Computed values

According to detailed balance with unit sticking on optB88-vdW//rev-vdW-DF2, CH₃F adsorbed on the ZrAl₃(110) surface, D0₂₃ structure, Al-terminated (remark: the same calculation in rev-vdW-DF2 missed its lab check on binding energies) has a log10 of the rate constant for desorption in s⁻¹ at 200 °C of 11.7, a log10 of the rate constant for desorption in s⁻¹ at 300 °C of 12.1 and a log10 of the rate constant for desorption in s⁻¹ at 400 °C of 12.3.
According to detailed balance with unit sticking on r2SCAN+rVV10//rev-vdW-DF2, AlI2(iPr-amd) adsorbed on Al-terminated Ni₂Al₃(101̄1) (iPr-amd: N,N'-diisopropylacetamidinate) (remark: the same calculation in rev-vdW-DF2 missed its lab check on binding energies; some starts fell apart, so it may be short-lived) has a log10 of the rate constant for desorption in s⁻¹ at 200 °C of -2.0, a log10 of the rate constant for desorption in s⁻¹ at 300 °C of 1.9 and a log10 of the rate constant for desorption in s⁻¹ at 400 °C of 4.7.
At the detailed balance with unit sticking on r2SCAN+rVV10//rev-vdW-DF2 level, SiBr3N(CH3)2 adsorbed on Si-terminated ZrSi2(021) (axes c < a < b) (remark: the same calculation in rev-vdW-DF2 missed its lab check on binding energies) shows a log10 of the rate constant for desorption in s⁻¹ at 200 °C of 10.5, a log10 of the rate constant for desorption in s⁻¹ at 300 °C of 11.8 and a log10 of the rate constant for desorption in s⁻¹ at 400 °C of 12.7.
According to detailed balance with unit sticking on rev-vdW-DF2, Ir(100) with adsorbed CF₃CHO (remark: this method missed its lab check on binding energies) has a log10 of the rate constant for desorption in s⁻¹ at 200 °C of 3.3, a log10 of the rate constant for desorption in s⁻¹ at 300 °C of 5.9 and a log10 of the rate constant for desorption in s⁻¹ at 400 °C of 7.7.
At the detailed balance with unit sticking on optB88-vdW//rev-vdW-DF2 level, CH₂CNH adsorbed on η2-CuAl(001) terminated by Al and Cu (axes b < c < a) (remark: the same calculation in rev-vdW-DF2 missed its lab check on binding energies) shows a log10 of the rate constant for desorption in s⁻¹ at 200 °C of -11.6, a log10 of the rate constant for desorption in s⁻¹ at 300 °C of -6.4 and a log10 of the rate constant for desorption in s⁻¹ at 400 °C of -2.7.
According to detailed balance with unit sticking on RPBE//rev-vdW-DF2, AlCpCl2 adsorbed on Al/Ru-terminated RuAl(110) (remark: the same calculation in rev-vdW-DF2 missed its lab check on binding energies; an adsorbate's ring lies on the surface, and has nearly left its metal) has a log10 of the rate constant for desorption in s⁻¹ at 200 °C of 3.1, a log10 of the rate constant for desorption in s⁻¹ at 300 °C of 5.8 and a log10 of the rate constant for desorption in s⁻¹ at 400 °C of 7.7.
At the detailed balance with unit sticking on optB88-vdW//rev-vdW-DF2 level, cyclo[C(CH₂)CHCHCHCH](ads) on Rh(100) (remark: the same calculation in rev-vdW-DF2 missed its lab check on binding energies) shows a log10 of the rate constant for desorption in s⁻¹ at 200 °C of -22.8, a log10 of the rate constant for desorption in s⁻¹ at 300 °C of -15.6 and a log10 of the rate constant for desorption in s⁻¹ at 400 °C of -10.6.
According to detailed balance with unit sticking on RPBE//rev-vdW-DF2, CH₂CCH₂ adsorbate on NiAl(100), Al-terminated (remark: the same calculation in rev-vdW-DF2 missed its lab check on binding energies) has a log10 of the rate constant for desorption in s⁻¹ at 200 °C of -3.4, a log10 of the rate constant for desorption in s⁻¹ at 300 °C of 0.2 and a log10 of the rate constant for desorption in s⁻¹ at 400 °C of 2.8.
At the detailed balance with unit sticking on optB88-vdW//rev-vdW-DF2 level, Cu(111) with adsorbed CH₃NC(CH₃)NCH₂ (remark: the same calculation in rev-vdW-DF2 missed its lab check on binding energies) shows a log10 of the rate constant for desorption in s⁻¹ at 200 °C of 2.6, a log10 of the rate constant for desorption in s⁻¹ at 300 °C of 5.3 and a log10 of the rate constant for desorption in s⁻¹ at 400 °C of 7.2.
At the detailed balance with unit sticking on optB88-vdW//rev-vdW-DF2 level, adsorbed Co(acac)2 on CoAl(110) (Al/Co termination) (acac: acetylacetonate) (remark: the same calculation in rev-vdW-DF2 missed its lab check on binding energies; the program warned about an electronic state) shows a log10 of the rate constant for desorption in s⁻¹ at 200 °C of -10.0, a log10 of the rate constant for desorption in s⁻¹ at 300 °C of -4.2 and a log10 of the rate constant for desorption in s⁻¹ at 400 °C of -0.2.
According to detailed balance with unit sticking on RPBE//rev-vdW-DF2, SiH4 adsorbed on Si-terminated HfSi(210) (axes b < c < a) (remark: the same calculation in rev-vdW-DF2 missed its lab check on binding energies) has a log10 of the rate constant for desorption in s⁻¹ at 200 °C of 10.5, a log10 of the rate constant for desorption in s⁻¹ at 300 °C of 11.5 and a log10 of the rate constant for desorption in s⁻¹ at 400 °C of 12.1.
At the detailed balance with unit sticking on r2SCAN+rVV10//rev-vdW-DF2 level, Al(CH3CH(CH2)CH3)2(dmap) adsorbed on Al/Cu-terminated θ-CuAl2(101) (dmap: 1-dimethylamino-2-propoxide) (remark: the same calculation in rev-vdW-DF2 missed its lab check on binding energies) shows a log10 of the rate constant for desorption in s⁻¹ at 200 °C of -0.3, a log10 of the rate constant for desorption in s⁻¹ at 300 °C of 3.0 and a log10 of the rate constant for desorption in s⁻¹ at 400 °C of 5.3.
At the detailed balance with unit sticking on r2SCAN+rVV10//rev-vdW-DF2 level, SiF₃N(CH₃)₂/C54-TiSi₂(111) (Si-terminated) (remark: the same calculation in rev-vdW-DF2 missed its lab check on binding energies) shows a log10 of the rate constant for desorption in s⁻¹ at 400 °C of 12.8.
At the detailed balance with unit sticking on optB88-vdW//rev-vdW-DF2 level, Si2H6 adsorbed on Ni/Si-terminated NiSi(010) (axes b < a < c) (remark: the same calculation in rev-vdW-DF2 missed its lab check on binding energies; an adsorbate has partly split) shows a log10 of the rate constant for desorption in s⁻¹ at 200 °C of 3.4, a log10 of the rate constant for desorption in s⁻¹ at 300 °C of 5.8 and a log10 of the rate constant for desorption in s⁻¹ at 400 °C of 7.6.
According to detailed balance with unit sticking on optB88-vdW//rev-vdW-DF2, SiBr₂(ads) on the mixed Sc–Si termination of ScSi(010) (unit cell edges c < a < b) (remark: the same calculation in rev-vdW-DF2 missed its lab check on binding energies) has a log10 of the rate constant for desorption in s⁻¹ at 200 °C of -19.5, a log10 of the rate constant for desorption in s⁻¹ at 300 °C of -13.3 and a log10 of the rate constant for desorption in s⁻¹ at 400 °C of -8.9.
At the detailed balance with unit sticking on r2SCAN+rVV10//rev-vdW-DF2 level, Sc(Me-amd)3 adsorbed on Al/Sc-terminated Al3Sc(111) (Me-amd: N,N'-dimethylacetamidinate) (remark: the same calculation in rev-vdW-DF2 missed its lab check on binding energies) shows a log10 of the rate constant for desorption in s⁻¹ at 200 °C of -5.7, a log10 of the rate constant for desorption in s⁻¹ at 300 °C of -0.8 and a log10 of the rate constant for desorption in s⁻¹ at 400 °C of 2.6.